First-principles data

Compound & Space group & Theory & a-axis lattice constant [angstrom] & Lattice parameter c [angstrom] & Crystal density [g/cm^3] & Average nearest-neighbor distance [angstrom] \\
\hline
Li$_{6}$AsSb & P-6m2 & DFT-PBEsol & 4.496 & 8.002 & 2.825 & 2.583 \\